Simulation summary

| crystal | symmetry | system | functional | result |
|---|---|---|---|---|
| α-lithium metaborate(0 0 1) | - | - | r2SCAN | ionization energy 6.62 eV |
| rhombohedral SnAl6Ga3LiAs10 | R3m, #160 | temperature: 300 | HSE06 | lattice thermal conductivity in its best direction at 300 K by the Boltzmann equation in HSE06 23.21 W/(m K); mean lattice thermal conductivity with one isotope of each element at 300 K by the Boltzmann equation in HSE06 16.62 W/(m K); share of the heat-carrying phonons' scattering that is by four-phonon collisions at 300 K by the Boltzmann equation in HSE06 12.2 %; free path beyond which half of the heat is carried at 300 K by the Boltzmann equation in HSE06 81.5 nm; lattice thermal conductivity along a at 300 K by the Boltzmann equation in HSE06 23.21 W/(m K); lattice thermal conductivity along b at 300 K by the Boltzmann equation in HSE06 23.21 W/(m K) |
| tetragonal ordered Mg0.5Cd0.5Te | P-4m2, #115 | bands: hse06, direction: fastest, kelvin: 300, field: 100, length: 50 | ensemble Monte Carlo (on r2SCAN's valleys corrected by HSE06) | mean velocity of electrons over their first 50 nm at 100 kV/cm 3.00 10⁷ cm/s; electron mobility along the field by Monte Carlo 610 cm²/(V s) |
| Zn2GaAl2 | I4/mmm | spin-orbit: if heavy | r2SCAN | logarithmic mean energy of the phonons that couple in r2SCAN, with any correction for spin-orbit coupling 14.2 meV; London penetration depth without defects in r2SCAN, with any correction for spin-orbit coupling 23 nm; coherence length without defects in r2SCAN, with any correction for spin-orbit coupling 559 nm; spread of the superconducting gap over the Fermi surface in r2SCAN, with any correction for spin-orbit coupling 56 %; product of λ and the phonons' mean square energy in r2SCAN, with any correction for spin-orbit coupling 223 meV² |
| Cs2Ir2AlAs2Se2 | P-4m2 | - | r2SCAN | net magnetic moment 0.00 μB/atom |
| triclinic In3GeP3F19Cl | P1, #1 | - | r2SCAN | formation energy -2.49 eV/atom |
| triclinic Ga2LiCsS2Cl4 | P1, #1 | - | G0W0 from r2SCAN | calculated excess of the least direct gap over the band gap by G0W0, before the exciton 0.09 eV |
| Ca3Y9Al18CrSiO48 | P1 | - | r2SCAN+U | formation energy -3.52 eV/atom |
| monoclinic SnZrO4 | P2/c, #13 | - | Boltzmann equation in r2SCAN | share of the lattice thermal conductivity that is tunnelling between modes at 300 K by the Boltzmann equation in r2SCAN 2.93 %; ratio of the best direction's lattice thermal conductivity to the worst's at 300 K by the Boltzmann equation in r2SCAN 1.40; lattice thermal conductivity in its worst direction at 300 K by the Boltzmann equation in r2SCAN 10.29 W/(m K); mean width of the phonons, as a share of their frequency, at 300 K by the Boltzmann equation in r2SCAN 1.33 %; mean lattice thermal conductivity in r2SCAN at 300 K 12.8 W/(m K) |
| orthorhombic ZrCuTlSe3 | Cmcm, #63 | - | r2SCAN | formation energy -1.03 eV/atom |
| orthorhombic GaMn2Ge2N5 | C222, #21 | - | r2SCAN | density 5.64 g/cm³; energy above competing phases 30 meV/atom; cohesive energy 4.53 eV/atom |
| CaMg2Rh | Pnma | - | r2SCAN | net magnetic moment 0.00 μB/atom |